We ran PBEsol on HSE06 geometries on an iron interstitial defect in gallium mononitride (charge +3, spin 5/2, about C3v symmetry, nucleus: Ga with 4 N at 1.93 to 2.02 Å, 4.21 Å from the atom with the most spin, mean of 3 alike) and found that its quadrupole coupling eQVzz/h of ⁶⁹Ga is 21.5 MHz and its net spin on the atom (in its Voronoi cell) is 0.008 electrons.